Calculated properties

Q: What does G0W0@r2SCAN give for Mg5Zn2Se7 (space group P3m1)?
A: The calculated band gap by G0W0 to which the spectrum is moved is 1.56 eV and the calculated band gap by G0W0 is 1.56 eV.